Calculated properties

| compound | system | method | remark | result |
|---|---|---|---|---|
| α-cristobalite SiO2(101) with 4.9 single silanols per nm² | O atom (in C6H20HfN3O3Zr; bonded to H, Hf and Zr) of the adsorbed product of the step Hf-O-H* + Zr(NMe2)4 → Hf-O-Zr(NMe2)3* + HNMe2 (earlier: HfCl4 binds at O-H and loses Cl as HCl, then H2O replaces the grafted group's Cl with OH, releasing HCl (three times)), coverage 0.61 per nm² | r2SCAN+rVV10 | the product may have lower forms | bonded O–H distance 0.96 Å; bonded O–Hf distance 2.02 Å; bonded O–Zr distance 2.38 Å; perpendicular height above the outermost heavy atom of the adsorbate-free substrate 2.5 Å |
| amorphous Al2O3 with 7.2 OH per nm² | surface O atom (bonded to H and 2 Al; donating an H bond to O; 2.5 Å below the adsorbate-free surface's top heavy atom) beside intact adsorbed SiH2Cl2, coverage 0.90 per nm² | r2SCAN+rVV10 | one small patch, and a learned potential made the glass; the surface is metastable, as it has a lower form; a bond of the surface opens | bonded O–H distance 1.02 Å; bonded O–Al distance 1.80 Å; H···O hydrogen-bond length (as donor) 1.61 Å |